r2SCAN+D3(BJ)-ATM predicts that the (11-20) face of ferroelectric TaLiO3 (7.8 Å thick film) has an electron affinity χ of 3.75 eV.
PBEsol gives Al2Cl3F3 (Fmmm) (remark: doubtful) a hole conductivity effective mass (directional harmonic mean) of 0.898 mₑ.